Computed values

Q: What does HSE give for Y on Hf's site next to a vacancy of O in HfO2 (Pca21) (charge +2, spin 1/2, on the O site with 3 Hf at a mean 2.10 Å, about C1 symmetry, nucleus: Y with 7 O at 2.17 to 2.82 Å, part of the defect, 2.34 Å from the atom with the most spin) (remark: the electron may be partly the host's own; the isotropic part lacks core polarization)?
A: The principal ⁸⁹Y hyperfine value (smallest in size) is -0.20 MHz, the principal ⁸⁹Y hyperfine value (middle in size) is 1.71 MHz and the principal ⁸⁹Y hyperfine value (largest in size) is 1.74 MHz.

Q: What does HSE give for substitutional Sb on the Y site in cubic Y$_2$O$_3$ (charge +1, spin 1/2, on the Y site with 6 O at a mean 2.28 Å, about C3 symmetry, nucleus: Y with 6 O at 2.24 to 2.32 Å, 4.02 Å from the atom with the most spin, mean of 3 alike) (remark: this charge is never the stable one; the isotropic part lacks core polarization)?
A: The principal ⁸⁹Y hyperfine value (smallest in size) is -2.89 MHz, the principal ⁸⁹Y hyperfine value (middle in size) is -2.94 MHz and the principal ⁸⁹Y hyperfine value (largest in size) is -4.01 MHz.